First-principles data

According to r2SCAN+rVV10, CH6GeI3N3 (P2_1/c, No. 14) has an energy above hull (E_hull) of 30 meV/atom, a cohesive energy per atom of 3.54 eV/atom, a mass density of 3.37 g cm⁻³ and a SOC-corrected formation energy of -0.352 eV/atom. According to r2SCAN, PuPt4Ag (F-43m, No. 216) has a mean Pu Bader volume of 18.5 Å3, a mean Pt Bader volume of 18.1 Å3 and a mean Ag Bader volume of 17.4 Å3. At the r2SCAN level, Y6Al2CN (Fm-3m) shows a real part of the dielectric constant at a wavelength of 633 nm of 8.7 and an imaginary permittivity ε″ at 633 nm of 24. At the r2SCAN level, MoNiP (P-62m, No. 189) shows a plasma frequency of 2.66 eV, a Fermi-surface rms average of vF of 1.97 ×10⁵ m/s, a bulk resistivity × electron mean free path of 16.7 ×10⁻¹⁶ Ω m², a lowest plasma frequency ωp of 2.64 eV, a maximum plasma frequency of 2.70 eV and a best-axis ρλ of 16.3 ×10⁻¹⁶ Ω m². At the r2SCAN level, MnZn2 (P6/mmm, No. 191) shows a worst-axis ρ0λ of 18.6 ×10⁻¹⁶ Ω m². At the r2SCAN+rVV10 level, C13H8BrN3O (P-1) shows a me* at 23° from a of 2.3 m₀, an electron effective mass along a direction 8° from [110] of 7.5 m₀ and an electron effective mass in a direction tilted 5 degrees from the perpendicular to the ab plane of 20 m₀. According to r2SCAN, Ta3VW4 (P4/mmm, No. 123) has a ΔEf of -0.07 eV/atom. According to r2SCAN, CaSc2In9 (P4/mmm, No. 123) has a DOS at the Fermi level of 0.49 per eV per atom. According to r2SCAN, NaCdAsO4 (Pnma, No. 62) has an energy separation between the two highest valence bands of 0.00 eV. At the r2SCAN level, K3NpO4(O2) (P2_1/c, No. 14) shows a mean K Bader volume of 19.7 Å3, a mean Np Bader volume of 13.8 Å3 and a mean O Bader volume of 16.2 Å3. At the r2SCAN+rVV10 level, Ba3NiAu (C2/m, No. 12) shows a ΔEf of -0.27 eV/atom. At the r2SCAN level, Fe5Al3 (Im-3m) shows a DOS at the Fermi level of 0.78 per eV per atom. According to r2SCAN, WRuAl (Cmcm, No. 63) has an elastic shear modulus of 135 GPa, an elastic modulus of 342 GPa, a Poisson ratio (ν) of 0.27, a mass density of 12.1 g cm⁻³, a modulus of hydrostatic compression of 246 GPa and a universal anisotropy of 0.10. According to r2SCAN, CeCuMgS3 (P2_1/m, No. 11) has a NV (300 K) of 5.9e+20 cm^-3, a spacing between the uppermost valence band and the next one of like spin of 0.00 eV and an energy distance to the opposite-spin VBM of 0.50 eV. According to r2SCAN, Y2Zr3Ni2 (C2/m, No. 12) has a worst-axis ρ0λ of 27.0 ×10⁻¹⁶ Ω m². According to HSE06, Mn2Ti2O5Br2 (I4/mmm) has a largest magnitude of the magnetisation integrated over one Mn-centred atomic sphere of 4.32 μB. At the r2SCAN level, chalcopyrite In0.5Ga0.5P (I-42d, No. 122) shows a r2SCAN band gap before spin-orbit correction of 1.59 eV. Experimentally, In0.5Ga0.5P (alloy) has a band gap of 1.99 eV (13 K, direct). According to r2SCAN+rVV10, CsTl4Sb2 (Cmmm, No. 65) has a real part of the dielectric constant at a wavelength of 633 nm of -5.1 and an imaginary permittivity ε″ at 633 nm of 21. At the HSE06 level, Cu2NpRuO8 (Cmmm, No. 65) shows a theoretical band gap Eg of 0.45 eV. According to r2SCAN, FeIr6Ga (P4/mmm, No. 123) has a mean Fe Bader volume of 8.9 Å3, a mean Ir Bader volume of 15.6 Å3 and a mean Ga Bader volume of 9.5 Å3. According to r2SCAN, RuRhZnGe (F-43m, No. 216) has a ruthenium 4d occupation number per atom of 7.7, a band center ε_4d − EF of occupied Ru states of -2.24 eV, a rhodium 4d occupation number per atom of 8.5, a band center ε_4d − EF of occupied Rh states of -2.79 eV, a zinc 3d occupation number per atom of 10 and a band center ε_3d − EF of occupied Zn states of -7.41 eV. At the r2SCAN level, CaHfTi2O7 (P-1, No. 2) shows an avg. Bader charge (Ca) of 1.61 e, an avg. Bader charge (Hf) of 2.73 e, an avg. Bader charge (Ti) of 2.35 e and an avg. Bader charge (O) of -1.29 e. According to r2SCAN, TiIr2Al3 (Pmc2_1, No. 26) has a worst-axis ρ0λ of 177 ×10⁻¹⁶ Ω m². According to r2SCAN, Sr2SiS4 (Pnma, No. 62) has an avg. Bader charge (Sr) of 1.59 e, an avg. Bader charge (Si) of 2.74 e and an avg. Bader charge (S) of -1.48 e. At the r2SCAN level, Bi4MgO8 (P1) shows an electron band mass of 0.79 m₀. According to HSE06, CaAcPS (R3m) has a theoretical band gap Eg of 1.58 eV. At the r2SCAN level, GdNiSb2 (P4/nmm, No. 129) shows an avg. Bader charge (Gd) of 1.56 e, an avg. Bader charge (Ni) of -0.37 e and an avg. Bader charge (Sb) of -0.60 e. At the HSE06 level, BaCaCrF7 (P2_1/c, No. 14) shows a theoretical smallest direct gap of 5.79 eV. According to r2SCAN, ZnAl2SeS3 (P1, No. 1) has a B/G of 1.65, a longitudinal wave speed cL of 5.30 km/s, a speed of sound (transverse waves) of 3.07 km/s, a mean sound velocity vm of 3.41 km/s, a T_Debye of 364 K and a minimum phonon thermal conductivity of 0.82 W/(m K). At the r2SCAN level, LaZr2Cu (P4mm, No. 99) shows a bare Drude plasma energy of 3.71 eV, a minimum principal-axis bare plasma energy ħω_p,min of 2.60 eV, a lowest-energy plasmon of 12.72 eV, a plasmonic quality factor −ε1/ε2 at 633 nm of 0.36, an αs (opaque sample) of 35 % and a luminous transmittance T_lum for a 10 nm thin film of 23 %. At the r2SCAN+rVV10 level, RbLaPuBr6 (P-31c, No. 163) shows an energy above hull (E_hull) of 74 meV/atom, a cohesive energy per atom of 3.98 eV/atom, a mass density of 4.38 g cm⁻³ and a SOC-corrected formation energy of -1.980 eV/atom. According to r2SCAN+rVV10, C12H10CuIN6 (P-1, No. 2) has an avg. Bader charge (Cu) of 0.53 e, an avg. Bader charge (C) of 0.34 e, an avg. Bader charge (N) of -0.96 e, an avg. Bader charge (H) of 0.16 e and an avg. Bader charge (I) of -0.49 e.